Within PBEsol, Mn2RuSn [I-4m2] is found to have a ρa(300 K) of 48 micro-ohm cm and an electrical resistivity along the c axis at 300 K of 28 micro-ohm cm. Y2TaNbSi2 [P-4m2] was studied in PBEsol, where its ρa(300 K) equals 31 micro-ohm cm and its electrical resistivity along the c axis at 300 K equals 45 micro-ohm cm. Within PBEsol with spin–orbit coupling, P2 Sc3 Te1 [P6₃/mmc] is found to have a ρa(300 K) of 12 micro-ohm cm and an electrical resistivity along the c axis at 300 K of 450 micro-ohm cm. Within r²SCAN, ThRh [Cmcm] is found to have a ρa(300 K) of 13 micro-ohm cm, a resistivity ρb at T = 300 K of 20 micro-ohm cm and an electrical resistivity along the c axis at 300 K of 11 micro-ohm cm. ZrAl4C4 [P-3m1] was studied in r²SCAN, where its ρa(300 K) equals 65 micro-ohm cm and its electrical resistivity along the c axis at 300 K equals 1400 micro-ohm cm. Within r²SCAN, CrB-type SrSi [Cmcm] is found to have a ρa(300 K) of 50 micro-ohm cm, a resistivity ρb at T = 300 K of 98 micro-ohm cm and an electrical resistivity along the c axis at 300 K of 24 micro-ohm cm. Within PBEsol with spin–orbit coupling, Cu1 Sn2 Sr1 [Cmcm] is found to have a ρa(300 K) of 24 micro-ohm cm, a resistivity ρb at T = 300 K of 95 micro-ohm cm and an electrical resistivity along the c axis at 300 K of 19 micro-ohm cm. In the lab, Ta5Si3 (I4/mcm) shows a resistivity of 108 μΩ cm. Within PBEsol with spin–orbit coupling, alpha-Ta₅Si₃ [I4/mcm] is found to have a ρa(300 K) of 120 micro-ohm cm and an electrical resistivity along the c axis at 300 K of 70 micro-ohm cm. Within r²SCAN, Al3 Ca2 Ir1 [P6₃/mmc] is found to have a ρa(300 K) of 41 micro-ohm cm and an electrical resistivity along the c axis at 300 K of 42 micro-ohm cm. Ba1 Si2 Zn2 [I4/mmm] was studied in r²SCAN, where its ρa(300 K) equals 20 micro-ohm cm and its electrical resistivity along the c axis at 300 K equals 32 micro-ohm cm. Within r²SCAN, ordered Ta₂W₀.₅Mo₀.₅ [P4/mmm] is found to have a ρa(300 K) of 11 micro-ohm cm and an electrical resistivity along the c axis at 300 K of 21 micro-ohm cm. C11b TaNi₂ was studied in r²SCAN, where its ρa(300 K) equals 17 micro-ohm cm and its electrical resistivity along the c axis at 300 K equals 21 micro-ohm cm.